compound, theory, remark, result
P63/mmc Hf3Al3C5(0001) on Pnma TiSi(110), r2SCAN+rVV10, -, ideal work of separation (W_sep) 2.39 J m⁻²; shortest nearest-neighbour distance across the interface 2.28 Å; Φ(Hf3Al3C5) − Φ(TiSi) -1.33 eV
trigonal V6C5(0001)/orthorhombic V2C(010) interface, r2SCAN+rVV10, -, ideal work of separation (W_sep) 5.45 J m⁻²; shortest nearest-neighbour distance across the interface 1.87 Å; Φ(V6C5) − Φ(V2C) 1.83 eV
rhombohedral Bi(0001)/cubic SrN2O6(110) interface, r2SCAN+rVV10, this method failed a lab check: work of separation, ideal work of separation (W_sep) 0.204 J m⁻²
P-3m1 BaMg2P2(10-11) on Fm-3m PbS(100), r2SCAN+rVV10, -, ideal work of separation (W_sep) 0.861 J m⁻²; shortest nearest-neighbour distance across the interface 2.52 Å; interfacial dipole shift -1.04 eV
hexagonal NiSb(10-10)/hexagonal MoTe2(0001) interface, r2SCAN+rVV10, this method failed a lab check: work of separation, ideal work of separation (W_sep) 0.348 J m⁻²
rhombohedral Sr3P2O8(01-15)/tetragonal Ba2ZnN2(110) interface, r2SCAN+rVV10, -, ideal work of separation (W_sep) 0.849 J m⁻²; shortest nearest-neighbour distance across the interface 2.56 Å; interfacial dipole shift 1.10 eV
"hexagonal Zr(0001)/tetragonal Ta2Si(112) interface, fit 2", r2SCAN+rVV10, -, ideal work of separation (W_sep) 4.15 J m⁻²; shortest nearest-neighbour distance across the interface 2.60 Å; Φ(Zr) − Φ(Ta2Si) 0.166 eV
P63/mmc Mg(10-10) on P212121 Ag2GeO3(010), r2SCAN+rVV10, this method failed a lab check: work of separation, ideal work of separation (W_sep) 3.33 J m⁻²
monoclinic HfZrO4(001) [ferroelectric hafnia (100)]/orthorhombic GeS(001) interface, r2SCAN+rVV10, -, ideal work of separation (W_sep) 0.455 J m⁻²; shortest nearest-neighbour distance across the interface 2.63 Å; interfacial dipole shift 0.612 eV
"F-43m BeTe(111)B on P-3m1 La2O3(0001), fit 2", r2SCAN+rVV10, -, ideal work of separation (W_sep) 1.33 J m⁻²; shortest nearest-neighbour distance across the interface 1.48 Å; interfacial dipole shift 0.953 eV
rhombohedral Zr3O(0001)/rhombohedral Sb2Te3(0001) interface, r2SCAN+rVV10, this method failed a lab check: work of separation, ideal work of separation (W_sep) 2.22 J m⁻²
monoclinic AlNbO4(001)/cubic PbS(111) interface, r2SCAN+rVV10, -, ideal work of separation (W_sep) 0.229 J m⁻²; shortest nearest-neighbour distance across the interface 2.97 Å; interfacial dipole shift -0.231 eV
cubic Li2Te(110)/tetragonal CuInSe2(110) interface, r2SCAN+rVV10, -, ideal work of separation (W_sep) 0.396 J m⁻²; shortest nearest-neighbour distance across the interface 2.66 Å; interfacial dipole shift -0.670 eV
full-Heusler Co2FeAl(111)/face-centered cubic Pb(111) interface, r2SCAN+rVV10, -, ideal work of separation (W_sep) 2.45 J m⁻²; shortest nearest-neighbour distance across the interface 2.60 Å; Φ(Co2FeAl) − Φ(Pb) 0.420 eV
hexagonal Zr5Si3(0001)/trigonal AgScSe2(0001) interface, r2SCAN+rVV10, this method failed a lab check: work of separation, ideal work of separation (W_sep) 2.40 J m⁻²
Fm-3m Li2S(110) on F-43m AlP(110), r2SCAN+rVV10, -, ideal work of separation (W_sep) 1.56 J m⁻²; shortest nearest-neighbour distance across the interface 2.38 Å; interfacial dipole shift -1.69 eV
orthorhombic Zn2SnO4(101) [spinel (111)]/zircon TbVO4(110) interface, r2SCAN+rVV10, -, ideal work of separation (W_sep) 0.793 J m⁻²; shortest nearest-neighbour distance across the interface 1.89 Å; interfacial dipole shift 0.208 eV
tetragonal Sn(100)/cubic YMg(100) interface, r2SCAN+rVV10, -, ideal work of separation (W_sep) 2.33 J m⁻²; shortest nearest-neighbour distance across the interface 2.95 Å; Φ(Sn) − Φ(YMg) 1.04 eV
Fm-3m Ag(111) on R-3c ScBO3(10-14), r2SCAN+rVV10, this method failed a lab check: work of separation, ideal work of separation (W_sep) 0.617 J m⁻²
γ-Mg2GeO4(110)/cubic ZnAl2O4(110) interface, r2SCAN+rVV10, -, ideal work of separation (W_sep) 4.69 J m⁻²; shortest nearest-neighbour distance across the interface 1.76 Å; interfacial dipole shift -0.615 eV
cubic TmAu(110)/orthorhombic ZnGeN2(010) interface, r2SCAN+rVV10, this method failed a lab check: work of separation, ideal work of separation (W_sep) 2.44 J m⁻²
P-6m2 GaSe(0001) on Pnma GeSe(100), r2SCAN+rVV10, -, ideal work of separation (W_sep) 0.287 J m⁻²; shortest nearest-neighbour distance across the interface 3.46 Å; interfacial dipole shift -0.0979 eV
"monoclinic TaAs2(100)/hexagonal Zr5Al3C(10-11) interface, fit 2", r2SCAN+rVV10, -, ideal work of separation (W_sep) 3.33 J m⁻²; shortest nearest-neighbour distance across the interface 2.02 Å; Φ(TaAs2) − Φ(Zr5Al3C) 1.67 eV
I-4 ZnIn2Se4(100) on Fm-3m MgO(100), r2SCAN+rVV10, -, ideal work of separation (W_sep) 0.187 J m⁻²; shortest nearest-neighbour distance across the interface 2.95 Å; interfacial dipole shift -0.0584 eV
P21/c MoO2(10-1) on P213 CoSi(110), r2SCAN+rVV10, -, ideal work of separation (W_sep) 1.59 J m⁻²; shortest nearest-neighbour distance across the interface 1.66 Å; Φ(MoO2) − Φ(CoSi) -0.334 eV
"tetragonal Sn(110)/bcc Cs(111) interface, fit 4", r2SCAN+rVV10, -, ideal work of separation (W_sep) 0.961 J m⁻²; shortest nearest-neighbour distance across the interface 3.63 Å; Φ(Sn) − Φ(Cs) 2.58 eV
hexagonal MoS2(0001)/tetragonal AlInP2(112) [zincblende (110)] interface, r2SCAN+rVV10, -, ideal work of separation (W_sep) 0.266 J m⁻²; shortest nearest-neighbour distance across the interface 3.28 Å; interfacial dipole shift 0.0562 eV
tetragonal VNi3(001)/cubic AlAs(100) interface, r2SCAN+rVV10, this method failed a lab check: work of separation, ideal work of separation (W_sep) 3.37 J m⁻²
orthorhombic MgTi2O5(001)/monoclinic Al2Ge2O7(100) interface, r2SCAN+rVV10, -, ideal work of separation (W_sep) 1.21 J m⁻²; shortest nearest-neighbour distance across the interface 1.75 Å; interfacial dipole shift -1.61 eV
"monoclinic GdNbO4(010)/cubic Si(110) interface, fit 2", r2SCAN+rVV10, -, ideal work of separation (W_sep) 1.09 J m⁻²; shortest nearest-neighbour distance across the interface 1.73 Å; interfacial dipole shift -1.11 eV
monoclinic SrAl4O7(100)/monoclinic Ga2O3(100) interface, r2SCAN+rVV10, -, ideal work of separation (W_sep) 0.744 J m⁻²; shortest nearest-neighbour distance across the interface 1.95 Å; interfacial dipole shift -0.979 eV
cubic AuZn(110)/cubic TaIr3(110) interface, r2SCAN+rVV10, -, ideal work of separation (W_sep) 3.95 J m⁻²; shortest nearest-neighbour distance across the interface 2.51 Å; Φ(AuZn) − Φ(TaIr3) 0.334 eV